First-principles data

With TASK on r²SCAN+rVV10 geometries, we obtain for γ-InSe:P (R3m) with 2% of Se replaced by P (3.4 × 10^20 cm^-3) (bulk layered material, dopants in the neutral charge state, periodically repeated, on the site beside 3 In below the midplane of its layer (along z), pristine-host r2SCAN+rVV10 cell, 3m point symmetry, without SOC) (remark: not checked against measurements; another form is close in energy, and other methods may prefer it) a dopant-induced energy shift of the lowest-lying state split from the valence-band edge of -0.504 eV, a spectral weight of the lowest sublevel of the split valence band edge of 9 %, a valence band edge shift due to doping (second split component from the bottom) of 0.101 eV and a second-lowest-sublevel spectral weight of the split valence band edge E$_{v}$ of 91 %.